CaZn<sub>2</sub>AlSi in Imm2, no. 44 | r2SCAN+D3(BJ) | density of states within about 0.2 eV of the Fermi energy 0.194 states/eV per atom